Calculated properties

Crystal & Symmetry & Functional & Formation energy [eV per atom] & measured \\
\hline
Fe$_{3}$Al$_{2}$Si$_{3}$O$_{12}$ & Ia-3d, no. 230 & r²SCAN+U & -2.7 & formation enthalpy -5264.7 kJ/mol (almandine, 298 K) \\